With r²SCAN, we obtain for BiAuMgTe3 (P21/m) (remark: without LO-TO splitting) a highest Γ-point phonon frequency of 261 cm⁻¹. Calculations on a neutral missing lutetium atom (VLu) in Ag4Lu (C2/m) (30-site supercell, μ_Ag at the Ag-rich limit) with BEEF-vdW (remark: doubtful: it includes the strain energy of another functional's geometry) yield an E_f of 0.79 eV. With GGA-PBEsol, we obtain for chlorine replacing selenium (ClSe) in a sheet of TeSe2 (1 out of 24) (remark: doubtful: the result may have an error that comes from the set-up or the analysis) an average bond length at the dopant site (2 nearest neighbors) of 2.757 angstrom. Calculations on ordered Ba0.5Ca1.5PdO3 (C2) with r²SCAN yield an enthalpy of formation of -2.29 eV/atom. Calculations on W3Ta5 (P4/mmm) with r²SCAN yield an enthalpy of formation of -0.08 eV/atom. Calculations on ordered Ta0.5Nb0.5SnS2Se2 (P-1) with TM yield a calculated Eg of 0.00 eV. With SCAN+rVV10, we obtain for neutral interstitial oxygen (O(i)) in Ga6NP5 (C222) (24-atom host supercell, chemical potentials taken from the elemental phases) (remark: doubtful: it includes the strain energy of another functional's geometry) an E_f of -1.57 eV. Calculations on neutral palladium on the aluminum site (PdAl) in Al3CuNiPdZr3 (P-6) (27-atom host supercell, chemical potentials taken from the elemental phases) with r²SCAN yield an E_f of 0.46 eV. Calculations on phosphorus replacing tellurium (PTe) (3-fold site) in Fe3Te4 (R-3) (1 out of 16) with GGA-PBEsol yield a DOS within ~0.4 eV of EF of 0.762 states/eV per atom, a DOS spin polarization near EF of 21.84 %, a net spin magnetisation per cell of 15.42 Bohr magnetons and a maximum local spin moment of 1.589 Bohr magnetons. Calculations on Pb2SO4F2 (001) (C2/c) (8.2 Å thick film) with GGA-PBEsol yield an E_vac − E_VBM of 6.05 eV. With r²SCAN, we obtain for the (100) surface of La2Mn2O3Se2 (I4/mmm) (4.0 Å film) (remark: not the ground state) a net magnetic moment μ of 1.11 μB/atom. Calculations on AlAgY (11-20) (P-6m2) (9.1 Å thick film) with r²SCAN (remark: doubtful: the cells may differ in a second way, such as a distortion that only some of them made, so their differences needn't come from the stated change) yield a film thickness (nucleus to nucleus) of 7.165 angstrom.